HgS (Pmn2₁), (100) surface plane, film 15.3 angstroms in thickness; DFT-PBEsol; share of 589 nm light that the free film absorbs 4.336 %; share of 193 nm light that the free film absorbs 22.62 %